Computed values

compound & space group & case & theory & result \\
\hline
cubic La2Si2O7 & #227 & - & PBEsol & B_0 207 GPa \\
trigonal Sr-Hg-Bi compound SrHg5Bi4 & #164 & - & r2SCAN & volume per atom 31.8 Å³ per atom \\
Cd4AtI7 & Cm & - & r2SCAN & theoretical band gap E_g 2.37 eV \\
BaBiF6 & R-3m & at 2 GPa & optB88-vdW & volume per atom 16.0 Å³ per atom \\